First-principles data

A (010)-oriented surface of Al₃In₂P₃As₂ (space group #44) (t_film = 8.1 Å) was studied in r2SCAN, where its electron affinity (EA) equals 4.1 eV. Within HSE06, the point defect K_Ba (next to 3 Ba, 12 Mg and 1 Sr) in Mg₈SrBa₃ (space group #156) (substitution level 1/9) is found to have a substitution energy E_sub of 0.7 eV. Sn substituting for Ge (site 5 of 5) in Ge13Si (space group R3) (1 in 52) was studied in r2SCAN, where its substitution energy E_sub equals 0.3 eV. A (001)-oriented surface of W₂Ti₂C₃ (space group #12) (t_film = 10.3 Å) was studied in SOGGA, where its workfunction equals 4.1 eV. The point defect Pb_Cu in wurtzite-stannite CZGS (substitution level 1/8) was studied in SOGGA, where its substitution energy E_sub equals 1.9 eV. AlPtCoTi (space group #119) was studied in AM05, where its N(E) within ~0.4 eV of EF equals 0.636 states/eV per atom. The point defect Sb_Hf in TiHf₂Se₄Te₂ (space group #12) (substitution level 1/6) was studied in rev-vdW-DF2, where its N(E) within ~0.4 eV of EF equals 0.308 states/eV per atom. SnZnAgNaS₄ (space group #82) was studied in MACE-MPA-0+D3(BJ) (machine-learned potential), where its Hill shear modulus equals 11.18 GPa, its Young's modulus (Voigt–Reuss–Hill average) equals 31.21 GPa, its max. Γ phonon freq. (computed cell) equals 324.3 1/cm, its ΔE_mix vs. I4̄2m Ag₂ZnSnS₄ and I4̄2m Na₂ZnSnS₄ equals -1.022 meV atom⁻¹, its Hill-averaged Poisson ratio equals 0.396 and its aggregate compressional wave velocity VP equals 4.067 km/s.